crystal & symmetry & theory & incompressibility [GPa] \\
\hline
MgCdBe2Te4 & Pc & DFT (r2SCAN) & 48 \\
BeSiB2 & #141 & DFT (r2SCAN) & 172 \\